DFT results

compound & symmetry & method & tantalum 5d occupation number per atom & mean energy of the filled tantalum 5d states measured from the Fermi level [eV] & niobium 4d occupation number per atom & mean energy of the filled niobium 4d states measured from the Fermi level [eV] & gold 5d occupation number per atom & mean energy of the filled gold 5d states measured from the Fermi level [eV] \\
\hline
AuNb2Ta & Cmmm & DFT (r2SCAN) & 3.9 & -1.77 & 4.3 & -1.85 & 9.6 & -5.16 \\